Crystal & Space group & System & Method & Result & measured \\
\hline
LaAl2Ge2 & P-3m1 & +2% uniaxial strain along [0001] & PBEsol & ρλ figure of merit for c-axis transport 51.88 10⁻¹⁶ Ω m²; strain energy 2.308 meV per atom; σ (uniaxial, tension positive) 1.577 GPa & - \\
AgSn & I41/amd, tetragonal & - & WC & N(E) within ~0.2 eV of EF 0.361 states/eV per atom; average Fermi velocity 10.50 10⁵ m/s & - \\
rhombohedral Sb & R-3m & +1% biaxial strain in the (0001) plane & PBEsol & cell length a 4.365 Å; c-axis lattice parameter 10.96 Å; ρ 6.706 g cm⁻³; average nearest-neighbour interatomic distance 2.937 Å; shortest Sb nearest-neighbour distance 2.937 Å; longest Sb bond length in the first coordination shell 3.311 Å & unstrained Sb (R-3m): density = 6.691 g/cm³ (at STP); unstrained Sb (trigonal, R-3m): a = 4.307, c = 11.273 Å \\
wurtzite BeO & P63mc, hexagonal & - & PBEsol & theoretical smallest direct gap 7.469 eV & band gap = 10.5 eV (wurtzite, approximate value) \\